amorphous SiO2 with 4.1 OH/nm², reaction [C6H4N3]* + MoCl5 → Cl* + [C6H4N3]MoCl4 at a full inhibitor layer of benzotriazole (bound by benzotriazole + OH* → C6H4N3* + H2O; 2.1 per nm²), 1.45 nm² of surface per supercell by rev-vdW-DF2//r2SCAN+rVV10 (remark: not checked against measurements; from a constrained structure, not a true saddle; one patch of a glass that a learned potential made; the slab has a lower form) → ETS relative to the separated reactants 1.17 eV, ETS − EIS, with the adsorbed state as initial state (IS) 1.95 eV